First-principles data

When MnSn2 (I4/mcm) is calculated with r2SCAN, the average on-site force constant of Mn is 92 N/m and the average on-site force constant of Sn is 68 N/m.
When horváthite-(Y) (NaY(CO3)F2) is calculated with r2SCAN, the dω_max/dP is 6.4 cm-1/GPa, the Grüneisen parameter of the highest-frequency mode is 0.31, the min. Grüneisen γ (modes ≥ 50 cm-1) is -6.4 and the incompressibility is 74 GPa.
We ran PBEsol+SOC on FeSi-type ZrSb and found that its energy of the highest-frequency phonon mode is 27 meV.
We ran r²SCAN+U on Ni2ScSbO6 (R3) (calculated at 600 K) and found that its ω at 50% κ_ph accumulation (100 nm grains) is 95 1/cm and its ω at 90% κ_ph accumulation (100 nm grains) is 218 1/cm.
When La4VOSe6 (P6_3mc) (calculated at 300 K) is calculated with r2SCAN, the phonon thermal conductivity along the a axis is 0.68 W/(m·K), the κ_L along b is 0.68 W/(m·K) and the lattice thermal conductivity along the c axis is 1.0 W/(m·K).
We ran r2SCAN on NaTi2(AsO4)3 (R-3c) and found that its wavenumber of the most intense infrared band is 792 1/cm, its highest infrared intensity among the vibrational modes is 6013 km/mol, its infrared intensity sum is 24081 km/mol and its highest LO frequency of the IR-active modes is 1041 1/cm.
We ran r2SCAN on zinc gallate spinel (calculated at 300 K) and found that its 100 × F_cubic/F_harmonic at classical thermal displacements is 14, its Γ_4ph as a percentage of Γ_total for heat-carrying phonons is 4 and its percentage of κ_lat carried by phonon coherences is 3.
When Sr2MgP2 (Cmc2_1) (calculated at 300 K) is calculated with r²SCAN+rVV10, the 100 × F_cubic/F_harmonic at classical thermal displacements is 16, the Γ_4ph as a percentage of Γ_total for heat-carrying phonons is 4 and the percentage of κ_lat carried by phonon coherences is 4.